DFT results

bare Ru(0001), reaction [CHO2]* + HfCl4 → Cl* + [CHO2]HfCl3* at a full inhibitor layer of HCOOH (bound by HCOOH → CHO2* + ½ H2; 7.6 per nm²), 1.57 nm² cell, gas at 10 Pa; transition-state theory on optB88-vdW//r²SCAN+rVV10 (remark: not checked against measurements; from a constrained structure, not a true saddle; the top may be a constrained point on the way into the layer; with estimated vibrations); activation energy of the reaction from the adsorbed state, from the local Arrhenius slope at 250 °C: 0.44 eV; base-10 logarithm of the unimolecular rate constant from the adsorbed state in s⁻¹ at 250 °C: 8.9; common logarithm of the rate coefficient for the reverse process (per second) at 250 °C: 5.7; log₁₀ of the forward reaction rate per surface site (s⁻¹) at 250 °C, back reaction ignored: 3.0
SiOCH, modeled as methylated amorphous SiO2 with 2.8 Si-CH3 and 1.4 OH per nm², reaction [C4H10O3Si]H* + Ru(EtCp)2 → [C4H10O3Si]Ru(EtCp)* + EtCpH (Ru(EtCp)2 = bis(ethylcyclopentadienyl)ruthenium) at a full inhibitor layer of butyltrihydroxysilane (bound by Si(nBu)(OH)3 → SiC4H11O3* + H*; 2.8 per nm²), 1.45 nm² slab cell, gas phase at 10 Pa; transition-state theory on rev-vdW-DF2//r²SCAN+rVV10 (remark: not checked against measurements; one patch of a glass that a learned potential made; the slab may have a lower form; with estimated vibrations); activation energy of the reaction from the adsorbed state, from the local Arrhenius slope at 250 °C: 2.30 eV; base-10 logarithm of the unimolecular rate constant from the adsorbed state in s⁻¹ at 250 °C: -8.9; common logarithm of the rate coefficient for the reverse process (per second) at 250 °C: 5.4; Arrhenius activation energy for desorption of the gaseous product at 250 °C: 1.41 eV; decadic logarithm of the rate constant for release of the gaseous product from the surface in s⁻¹ at 250 °C: 5.7; log10 of the fraction of impinging molecules that react at 250 °C: -21.1
bare W(110), reaction HfCp2Me2 → Hf(C5H5)2Me* + Me* (HfCp2Me2 = bis(cyclopentadienyl)dimethylhafnium) at a full inhibitor layer of trimethoxy(propyl)silane (bound by Si(nPr)(OMe)3 → SiC5H13O2* + CH2O* + ½ H2; 2.0 per nm²), 1.48 nm² cell, gas at 10 Pa; transition-state theory on rev-vdW-DF2//r²SCAN+rVV10 (remark: not checked against measurements; an unconfirmed saddle; the inhibitors move aside, over an unknown barrier; with estimated vibrations); activation energy of the reaction from the adsorbed state, from the local Arrhenius slope at 250 °C: 1.59 eV; base-10 logarithm of the unimolecular rate constant from the adsorbed state in s⁻¹ at 250 °C: -5.3; log₁₀ of the forward reaction rate per surface site (s⁻¹) at 250 °C, back reaction ignored: -13.2
Cl/Si0.5Ge0.5(100)-(2×1) (two Cl per dimer, one on each atom), reaction Cl* + AsH3 → AsH2* + HCl, 1.22 nm² slab cell, gas phase at 10 Pa; transition-state theory on rev-vdW-DF2//r²SCAN+rVV10 (remark: this method missed its lab check on sticking probabilities; one random arrangement of the alloy); activation energy of the reaction from the adsorbed state, from the local Arrhenius slope at 250 °C: 0.94 eV; base-10 logarithm of the unimolecular rate constant from the adsorbed state in s⁻¹ at 250 °C: 1.8; common logarithm of the rate coefficient for the reverse process (per second) at 250 °C: 7.8; log10 of the fraction of impinging molecules that react at 250 °C: -11.7
a-HfO2 with an OH site density of 6.7 sites/nm², reaction O-H* + APTES → O-Si(OEt)2(C3H8N)* + EtOH (APTES = (3-aminopropyl)triethoxysilane), 1.19 nm² slab cell, gas phase at 10 Pa; transition-state theory on ωB97M-V//r²SCAN+rVV10 (remark: r2SCAN+rVV10 missed its lab check on sticking probabilities; one patch of a glass that a learned potential made; with estimated vibrations); activation energy of the reaction from the adsorbed state, from the local Arrhenius slope at 250 °C: 1.00 eV; base-10 logarithm of the unimolecular rate constant from the adsorbed state in s⁻¹ at 250 °C: 2.1; common logarithm of the rate coefficient for the reverse process (per second) at 250 °C: 0.7; log10 of the fraction of impinging molecules that react at 250 °C: -0.1
wz-CoO(0001) with 5.7 bridging OH nm⁻², as a model of the native oxide on cobalt, reaction O-H* + Ru(tmm)(CO)3 → O-Ru(CO)3(tmm·H)* (Ru(tmm)(CO)3 = tricarbonyl(trimethylenemethane)ruthenium) at a full inhibitor layer of acetic acid (bound by AcOH + OH* → C2H3O2* + H2O; 5.7 per nm²), less one molecule per cell,, 1.40 nm² slab cell, gas phase at 10 Pa; transition-state theory on rev-vdW-DF2//r²SCAN+rVV10 (remark: not checked against measurements; a higher saddle may lie on the way; an unconfirmed saddle; this method nearly closes the oxide's gap; with estimated vibrations); activation energy of the reaction from the adsorbed state, from the local Arrhenius slope at 250 °C: 1.52 eV; base-10 logarithm of the unimolecular rate constant from the adsorbed state in s⁻¹ at 250 °C: -2.2; log10 of the fraction of impinging molecules that react at 250 °C: -15.3
hydroxylated ZrO2(-111) in the monoclinic phase, with 4.5 bridging OH/nm², reaction O-H* + MoO2Cl2 → O-MoO2Cl* + HCl at a full inhibitor layer of trimethoxy(propyl)silane (bound by Si(nPr)(OMe)3 + H* → SiC5H13O2* + CH4O; 2.3 per nm²), less one molecule per cell,, 1.33 nm² slab cell, gas phase at 10 Pa; transition-state theory on HSE06-D3(BJ)//r²SCAN+rVV10 (remark: not checked against measurements; an unconfirmed saddle; with estimated vibrations); activation energy of the reaction from the adsorbed state, from the local Arrhenius slope at 400 °C: 0.65 eV; base-10 logarithm of the unimolecular rate constant from the adsorbed state in s⁻¹ at 400 °C: 8.4; common logarithm of the rate coefficient for the reverse process (per second) at 400 °C: 8.4; log10 of the fraction of impinging molecules that react at 400 °C: 0.0
pristine Mo(110), reaction Mo(PhEt)2 → C16H19Mo* + H* (by C-H scission; Mo(PhEt)2 = bis(ethylbenzene)molybdenum) at a full inhibitor layer of 3-hexyne (bound by hexyne → C6H9* + ½ H2; 3.3 per nm²), less one molecule per cell,, 1.54 nm² slab cell, gas phase at 10 Pa; transition-state theory on r²SCAN+rVV10 (remark: not checked against measurements; with estimated vibrations); activation energy of the reaction from the adsorbed state, from the local Arrhenius slope at 250 °C: 0.45 eV; log10 of the pre-exponential factor for the reaction from the adsorbed state in s⁻¹ at 250 °C: 12.5; base-10 logarithm of the unimolecular rate constant from the adsorbed state in s⁻¹ at 250 °C: 8.1; common logarithm of the rate coefficient for the reverse process (per second) at 250 °C: 1.4
pristine (100) surface of TiN, reaction MoCl5 → MoCl4* + Cl* at a full inhibitor layer of benzotriazole (bound by benzotriazole → C6H4N3* + ½ H2; 5.0 per nm²), 1.78 nm² slab cell, gas phase at 10 Pa; transition-state theory on r²SCAN+rVV10 (remark: not checked against measurements; from a constrained structure, not a true saddle; its electronic state is in doubt; the adsorbed precursor is ionized, so this holds only at about one per cell; with estimated vibrations); activation energy of the reaction from the adsorbed state, from the local Arrhenius slope at 400 °C: 4.54 eV; log10 of the pre-exponential factor for the reaction from the adsorbed state in s⁻¹ at 400 °C: 10.8; base-10 logarithm of the unimolecular rate constant from the adsorbed state in s⁻¹ at 400 °C: -23.2
(0001) surface of β-Si3N4 with 6.0 OH and 6.0 NH groups per square nanometre, reaction O-H* + RuCpEt(CO)2 → O-Ru(C5H5)(CO)2* + C2H6 (RuCpEt(CO)2 = dicarbonyl(cyclopentadienyl)(ethyl)ruthenium), 1.50 nm² slab cell, gas phase at 10 Pa; transition-state theory on r²SCAN+rVV10 (remark: this method missed its lab check on sticking probabilities; the slab has a lower form); activation energy of the reaction from the adsorbed state, from the local Arrhenius slope at 250 °C: 1.29 eV; log10 of the pre-exponential factor for the reaction from the adsorbed state in s⁻¹ at 250 °C: 12.5; base-10 logarithm of the unimolecular rate constant from the adsorbed state in s⁻¹ at 250 °C: 0.1; common logarithm of the rate coefficient for the reverse process (per second) at 250 °C: -4.3; log10 of the fraction of impinging molecules that react at 250 °C: -11.4
a-Al2O3 with an OH site density of 7.2 sites/nm², reaction [C6H13S]* + MoCl5 → Cl* + [C6H13S]MoCl4 at a full inhibitor layer of hexanethiol (bound by HexSH + OH* → C6H13S* + H2O; 4.5 per nm²), 1.11 nm² slab cell, gas phase at 10 Pa; transition-state theory on r²SCAN+rVV10 (remark: not checked against measurements; from a constrained structure, not a true saddle; one patch of a glass that a learned potential made; the slab has a lower form; the top may be a constrained point on the way into the layer; with estimated vibrations); activation energy of the reaction from the adsorbed state, from the local Arrhenius slope at 400 °C: 0.72 eV; log10 of the pre-exponential factor for the reaction from the adsorbed state in s⁻¹ at 400 °C: 10.3; base-10 logarithm of the unimolecular rate constant from the adsorbed state in s⁻¹ at 400 °C: 4.9; log10 of the fraction of impinging molecules that react at 400 °C: -8.6
amorphous Si2N2O functionalized with NH2 at 1.7/nm², OH at 3.4/nm² and NH at 3.4/nm², reaction O-H* + SiH3Cl → O-SiH3* + HCl, 1.18 nm² slab cell, gas phase at 10 Pa; transition-state theory on ωB97M-V//r²SCAN+rVV10 (remark: r2SCAN+rVV10 missed its lab check on sticking probabilities; its edge-sharing tetrahedra may be unusually reactive; one patch of a glass that a learned potential made; the slab has a lower form; with estimated vibrations); activation energy of the reaction from the adsorbed state, from the local Arrhenius slope at 250 °C: 0.69 eV; base-10 logarithm of the unimolecular rate constant from the adsorbed state in s⁻¹ at 250 °C: 5.2; common logarithm of the rate coefficient for the reverse process (per second) at 250 °C: 6.8; log10 of the fraction of impinging molecules that react at 250 °C: -6.9
bare Cu(111), reaction HfCl4 → HfCl3* + Cl* at a full inhibitor layer of pivalic acid (bound by tBuCOOH → C5H9O2* + ½ H2; 3.4 per nm²), less one molecule per cell,, 1.48 nm² cell, gas at 10 Pa; transition-state theory on rev-vdW-DF2//r²SCAN+rVV10 (remark: not checked against measurements; the inhibitors move aside, over an unknown barrier; with estimated vibrations); activation energy of the reaction from the adsorbed state, from the local Arrhenius slope at 250 °C: 0.47 eV; base-10 logarithm of the unimolecular rate constant from the adsorbed state in s⁻¹ at 250 °C: 8.6; common logarithm of the rate coefficient for the reverse process (per second) at 250 °C: 9.0; log₁₀ of the forward reaction rate per surface site (s⁻¹) at 250 °C, back reaction ignored: 4.1